DFT results

## oxygen-vacancy–sulfur complex near the interface of an amorphous Al2O3 film on amorphous InGaZn4O7, a-Al2O3 side of interface 1, d = 0.2 Å
r²SCAN results
remark: one site in one model; the glass itself may hold the carrier; the same calculation in HSE06 missed its lab check
Fermi level above the amorphous InGaZn4O7 VBM at which charge states +2 and 0 have equal formation energy: 0.38 eV